| crystal | symmetry | case | lab value | theory | remark | result |
|---|---|---|---|---|---|---|
| Hf3PtSb2Zr3 | P-62m, hexagonal | -1% biaxial strain in the (11-20) plane | - | r2SCAN | - | lattice strain perpendicular to the (11-20) planes 0.805 % |
| ordered TaW0.5Mo0.5Se4 | P-6m2, hexagonal | -1.6% uniaxial strain along [11-20] | - | r2SCAN+D3(BJ) | - | near-Fermi-level density of states (DOS, window half-width ≈ 0.4 eV) 0.346 states/eV per atom; strain energy per atom 2.998 meV per atom; uniaxial normal stress (compression negative) -2.797 GPa |
| Cu2S4SiSr | P-42c, tetragonal | - | - | PBEsol | - | volume 20.6 A^3/atom |
| Pb2SeTe2 | Cmcm, orthorhombic | - | - | vdW-DF2 | - | near-Fermi-level density of states (DOS, window half-width ≈ 0.2 eV) 0.597 states/eV per atom |
| palmierite-type Ba3O8V2 | - | +1% biaxial strain in the (0001) plane | unstrained Ba3O8V2 (R-3m): a = 5.78, c = 21.34 Å (single crystal, 298 K); unstrained Ba3O8V2 (hexagonal, R-3m): density = 5.14 g/cm³ (298 K) | HSE06 | - | length of lattice vector a 5.867 Å; c-axis length 21.10 Å; density 5.083 g/cm3; average nearest-neighbor distance ⟨dNN⟩ 1.919 Å; minimum distance from V to its nearest neighbors 1.684 Å; longest V bond length in the first coordination shell 1.712 Å |
| MnNi2 | P21/m, monoclinic | +3% uniaxial strain along [100], other dimensions held | - | HSE12s | doubtful: the cells may be in different spin or electronic states, so their differences needn't come from the stated change | near-Fermi-level density of states (DOS, window half-width ≈ 0.4 eV) 0.310 states/eV per atom; spin polarization P close to the Fermi level -6.83 %; largest on-site spin moment 4.325 μB |
| ordered Al0.75Ga0.25GeSe | C2/m, monoclinic | - | - | rVV10 | - | bulk modulus B 36 GPa |
| Cu3Mg2Si4Sr2Zn | Cm, monoclinic | - | - | r2SCAN | - | bulk modulus B 72 GPa |